Simulation summary

(2,4-dimethylpentadienyl)(ethylcyclopentadienyl)ruthenium adsorbed on Si(100)-(2×1), with one Cl on each dimer atom, molecular adsorption, coverage 0.85 nm⁻² by rev-vdW-DF2//r2SCAN+rVV10 (remark: not checked against measurements; the gap nearly closes, so it's sensitive to the cell and method) -> binding energy to the surface (negative if bound) -0.60 eV
m-ZrO$_2$ (-111) slab in vacuum (P21/c, 3 cation layers), before adsorption by HSE06 on r2SCAN+rVV10 geometries (remark: this method missed its lab check; the k-mesh can miss a band edge) -> mean bulk-based ionization potential (IP) of the top and bottom surfaces 7.84 eV
surface step SiN(ads) → N(ads) + Si(ads) on NbSi$_2$(10-12) with Si termination by rev-vdW-DF2 (remark: this method missed its lab check) -> forward activation barrier from the adsorbed reactant 1.07 eV
dehydrated amorphous SiO$_2$ surface exposing strained silicon atoms and bearing 1.4 free OH groups per square nanometer, C atom (bonded to 3 H and C) of intact adsorbed butanal, adsorption density 0.69 nm⁻² by PBEsol ΔSCF on r2SCAN+rVV10 geometries (remark: not checked against measurements; one small patch, and a learned potential made the glass; the surface is metastable, as it has a lower form; at best metastable, as a reacted form is lower) -> core-level C 1s binding-energy shift (relative to C bonded to 3 H and C in gaseous butanal) 0.30 eV
amorphous phase of In-Ga-Zn-O with 1:3:2 cation stoichiometry, O atom (bonded to 2 In, 1 Ga and 1 Zn; to 1 In, 1 Ga and 1 Zn without the defect; 3.44 Å from the defect) at an O vacancy holding one H (charge -1; as H on metal; the missing O was bonded to 2 In, 1 Ga and 1 Zn; nearest metals Ga at 1.8 Å, In at 1.9 Å, Zn at 2.6 Å, In at 3.0 Å and Ga at 3.6 Å) by r²SCAN (remark: not checked against measurements; a learned potential made the glass; it may ionize in a larger cell; metals trap two of the electrons, and in HSE06 such forms are almost never as stable as charge +1; without the cell's charged background, about 0.2 eV higher per unit of positive charge; with the core hole its sign may differ) -> initial-state O 1s core-level binding energy shift relative to the O average in the defect-free film 0.24 eV, defect-induced initial-state shift in the O 1s binding energy of the same atom 0.29 eV
W (110), bare, Mo(CO)6 adsorbed on a full inhibitor layer of acetic acid (bound by AcOH → C2H3O2* + ½ H2; 7.4 per nm²), surface cell area 1.48 nm² by r2SCAN+rVV10 -> shortest O–H distance between the molecule and an inhibitor (O in the molecule, H in the inhibitor) 2.58 Å, h(Mo) of the precursor above the uppermost heavy atom of the unperturbed layer 4.4 Å, Q$_{Bader}$(adsorbate) -0.07 e
Ni$_2$Al$_3$ intermetallic [P-3m1], H substituting for Ni in an off-center position by r²SCAN -> point-defect relaxation volume from a 180-site supercell calculation 0.0 Å³, distance from the point-defect atom to the closest aluminum atom 1.70 Å, displacement of the H defect atom from its site center 1.02 Å, Q$_{Bader}$(H), defect atom -0.91 e
the reaction SiF2I* → SiFI* + F* on Si-terminated PtSi(011) (axes b < a < c) by harmonic transition-state theory on RPBE//rev-vdW-DF2 -> log10 of the rate constant of the forward reaction in s⁻¹ at 200 °C 4.2, log10 of the rate constant of the forward reaction in s⁻¹ at 300 °C 5.6, log10 of the rate constant of the forward reaction in s⁻¹ at 400 °C 6.7, lg(k$_{rev}$/s⁻¹) at 300 °C, site-normalised, unit coverages 4.9
baddeleyite-type HfO$_2$, $\mathrm{Au_{Hf}}$ center, net spin moment: 1 μB for charge +2, 0 μB for charge +1 by DD-r2SCAN (remark: from an extrapolated curve; such values missed their lab check) -> Franck–Condon energy E$_{FC}$ in final charge state +2, from the ground-state geometry of initial charge state +1 1.13 eV, HR factor, q = +2, starting at the q = +1 geometry 35
the reaction BO* → B* + O* on Si-terminated MnP-type RhSi(011) (axes b < a < c) by RPBE//rev-vdW-DF2 (remark: the top lies below the separated reactants or products) -> forward activation barrier from the adsorbed reactant 2.28 eV
an O vacancy near the interface of amorphous HfO2 on amorphous InGaZnO4, 5.1 Å into the amorphous InGaZnO4 from interface 1, at a site bonded to 2 Ga + 1 In + 1 Zn by HSE06 (remark: one site in one model; one charge is only metastable; the defect moves or rebonds away from this site; not converged with the cell's size; a lower structure may be missing; this method missed its lab check; includes rebonding) -> vertical CTL (+1 → +2) referenced to the VBM of a-InGaZnO$_4$ 1.35 eV, offset ΔQ of the potential energy minima in the configuration coordinate diagram, +2/+1 21.1 amu^½ Å
CF adsorbed on bare Cu(111), coverage 1.14 per nm², intact by r2SCAN+rVV10 (remark: this method missed its lab check) -> binding energy to the surface (negative if bound) -3.53 eV
F-substituted fluorinated rutile SnO$_2$(110) (0.8 O/nm² replaced, 2 F per O, starting from 4.7 terminal and 4.7 bridge-bonded F/nm²), reaction O(surface) + F2(g) → 2 F(surface) + 1/2 O2(g), 1.29 nm² supercell by r2SCAN+rVV10 (remark: not checked against measurements; a rebuilt layer, which a real surface needn't reach; sensitive to the slab's thickness) -> mean differential reaction energy over the range from zero to this coverage -2.98 eV
transition state of the gas-phase protolysis Ru(EtCp)(dmpd) + CH3OH → Ru(CH3O)(EtCp) + Hdmpd, singlet path; Hdmpd: 2,4-dimethyl-1,3-pentadiene, dmpd: 2,4-dimethylpentadienyl by ωB97X-D3(BJ) -> imaginary-mode wavenumber (magnitude) 1320 cm⁻¹, Hirshfeld partial charge summed over the first reactant's atoms 0.09 e
an adlayer of atomic N on Si-terminated HfSi(210) (axes b < c < a), 1.07 nm² cell by rev-vdW-DF2 (remark: not checked against measurements; the surface itself rearranges; lies above a mixture of thinner and denser layers in rev-vdW-DF2) -> adlayer formation energy per adsorbate at 9.4/nm², with gas-phase N$_2$ as the reference state -1.14 eV
bond scission of adsorbed NH$_2$NH that gives NH$_2$N* and H* on ruthenium (10-15) by optB88-vdW//rev-vdW-DF2 (remark: the same calculation in rev-vdW-DF2 missed its lab check) -> forward activation barrier from the adsorbed reactant 1.23 eV
the gas-phase dissociation InClBr2 → InBr2 + Cl by PBE0-D3(BJ)//ωB97X-D3(BJ) (remark: not checked against measurements) -> bond dissociation energy at 0 K 3.56 eV
regular Si-O bond near the interface of SiO2 on the polar faces of 4H-SiC, 0.1 Å into the amorphous SiO2 from interface 1, the Si face, (0001), of 4H-SiC against SiO2, total charge 0, reaction: Si-O + H2O → Si-OH + H-O by RPBE + transition-state theory with a kT/h prefactor (remark: one path at one site in one model; the bonds that change differ from those named; more than one step, with one saddle converged; not checked against measurements) -> log₁₀ of the forward reaction rate (s⁻¹) including zero-point energy at 125 °C -48.7, log₁₀ of the forward reaction rate (s⁻¹) including zero-point energy at 400 °C -23.3
aqueous VO(OH)$_2$-OVO(OH)$_2$ + H$_2$O$_2$ reaction (V–O cleaved, etchant O–O bond preserved, V$_2$O$_5$ cluster model), microsolvated by 3 extra waters, 1 mol/L etchant, metal binds the entering ligand first by LC-ωPBE-D3(BJ)/SMD//B3LYP-D4 (remark: this method missed its lab check; includes the metal's uptake of water; the metal may hold too few waters; forms with a further bridge, which can be much lower, were left out) -> ΔG‡ of TS4 (H transfer) measured from the separated reactants at 25 °C 21.6 kJ mol⁻¹, Gibbs energy of the fourth intermediate relative to the separated reactants (with the bond whole and a new group other than water on the metal, 25 °C) 16.4 kJ/mol, ΔG of TS5 (V–O cleavage) vs. separated reactants at 25 °C 44.7 kJ mol⁻¹, Gibbs energy ΔG of the post-reactive complex relative to the reactants at infinite separation (25 °C) 20.4 kJ mol⁻¹
β-Si$_3$N$_4$(0001) (6.0 NH$_2$/nm², 6.0 NH/nm²), Ta atom (bonded to 5 Cl, and to N of the surface) of intact adsorbed TaCl5, adsorption density 0.67 nm⁻² by PBEsol ΔSCF on r2SCAN+rVV10 geometries (remark: its lab check passed, but had no case like this; its calibration, in a metal, may not carry over; a bond of the surface opens; less sure, as electrons probably drifted into a level that the hole pulls down; less sure for a transition metal in a compound) -> Ta 4f7/2 XPS binding energy referred to the vacuum level of the surface before adsorption and calibrated to a single measured peak 29.29 eV
gaseous TaS2, name: tantalum disulfide by binary-encounter-Bethe (BEB) theory on Hartree-Fock orbitals with an ωB97M-V threshold (remark: not checked against measurements; Hartree-Fock's electronic state may differ from DFT's) -> total electron impact ionisation cross-section at 10 eV 0.307 Å², total electron impact ionisation cross-section at 12 eV 1.62 Å², total electron impact ionisation cross-section at 15 eV 4.31 Å², total electron impact ionisation cross-section at 20 eV 7.61 Å², total electron impact ionisation cross-section at 30 eV 11.2 Å², total electron impact ionisation cross-section at 50 eV 13.1 Å²
gaseous WF3(OH)⁻, doublet, anion of: trifluoro(hydroxo)tungsten by ωB97X-D3(BJ) -> maximum F–W–O valence angle 176 °
CuAl intermetallic [C2/m], (310) facet, outer planes as cut: Cu/Al2/Al/Cu at depths of 0.0/0.4/0.5/0.9 Å, axes: 12.1 × 4.1 × 6.9 Å by RPBE//rev-vdW-DF2 (remark: not checked against measurements) -> surface energy (at mid-range chemical potentials) 1.23 J m-2
monoclinic Ga$_2$O$_3$, $\mathrm{Li_{i}}$ center, charge +1, atom: Ga with 6 O at 1.88 to 2.13 Å and 1 Li at 2.30 Å, 2.3 Å from the defect by r²SCAN -> ground-state Bader charge of Ga 1.97 e, Bader charge difference Δq of Ga (defective minus pristine crystal) -0.03 e